Computed values

CoFe2Se4 in C2/m | r2SCAN | magnitude of the spin polarization at the Fermi level 35 %